crystal & space group & theory & remark & result \\
\hline
Mn₂SiO₅ & #88 & r2SCAN+U & - & maximum local magnetic moment 3.32 μ_B; saturation magnetisation μ_0M_s 0.00 T; lowest energy among non-FM spin configurations, referenced to FM -24.4 meV per magnetic atom \\
MnAl4 & Cmcm & DFT-r2SCAN & - & maximum local magnetic moment 2.58 μ_B; saturation magnetisation μ_0M_s 0.00 T; magnitude of the spin polarization at the Fermi level 0.00 % \\
Cu₄BaO₅ & #12 & DFT-r2SCAN & - & maximum local magnetic moment 0.55 μ_B; saturation magnetisation μ_0M_s 0.00 T; lowest energy among non-FM spin configurations, referenced to FM -92 meV per magnetic atom \\
AlGa₄Mn₃Y₄ & #160 & DFT-r2SCAN & - & maximum local magnetic moment 3.80 μ_B; saturation magnetisation μ_0M_s 0.00 T; magnitude of the spin polarization at the Fermi level 0.00 %; lowest energy among non-FM spin configurations, referenced to FM -153 meV per magnetic atom \\
Ti₃O₅ & #36 & r2SCAN+U & - & maximum local magnetic moment 0.66 μ_B; saturation magnetisation μ_0M_s 0.00 T; lowest energy among non-FM spin configurations, referenced to FM -6 meV per magnetic atom \\
RuNpMgO₆ & #2 & DFT-r2SCAN & the magnetic order is undecided & maximum local magnetic moment 1.04 μ_B; saturation magnetisation μ_0M_s 0.07 T; magnitude of the spin polarization at the Fermi level 34 % \\
Sc₂CuO₄ & #14 & DFT-r2SCAN & - & maximum local magnetic moment 0.64 μ_B \\
IrCo₂Mn & #123 & DFT-r2SCAN & - & maximum local magnetic moment 3.58 μ_B; saturation magnetisation μ_0M_s 1.40 T; magnitude of the spin polarization at the Fermi level 39 %; lowest energy among non-FM spin configurations, referenced to FM -47 meV per magnetic atom \\